HgZn3S4 (P-43m, #215), P-43m order by Stillinger-Weber (force field) -> mean atomic volume 21.2 Å3/atom
Hf3Mo4 (I4/mmm, #139) by DFT (PBEsol) -> mean atomic volume 17.3 Å3/atom
BeSnPSb (Cc) by HSE06 hybrid DFT -> mean atomic volume 23.4 Å3/atom
ZrAu4 (I4/m, #87), +1% biaxial strain in the (001) plane by r2SCAN meta-GGA -> mean atomic volume 18.1 Å3/atom
C13H10N4S5 (C2, #5) by r2SCAN+D3(BJ) -> mean atomic volume 12.2 Å3/atom
Y3Cu4Ge4 (Immm) by MACE-MPA-0 (machine-learned potential) -> mean atomic volume 17.9 Å3/atom
Fe7AlN2 (P4/mmm, #123) by PET-OMat-S (machine-learned potential) -> mean atomic volume 10.7 Å3/atom
TiIrCuIn (F-43m), +1.6% biaxial strain in the (111) plane by r2SCAN meta-GGA -> mean atomic volume 15.8 Å3/atom
ScPb (Pnma, #62) by DFT (PBEsol) -> mean atomic volume 24.5 Å3/atom
ZrSn2S4Se2 (Cm, #8) by HSE06+D3 -> mean atomic volume 24.8 Å3/atom
Ba2AuCuAs2 (P-6m2) by r2SCAN meta-GGA -> mean atomic volume 26.5 Å3/atom
Au6Al (R-3, #148), at 20 GPa by SevenNet-l3i5 (machine-learned potential) -> mean atomic volume 15.9 Å3/atom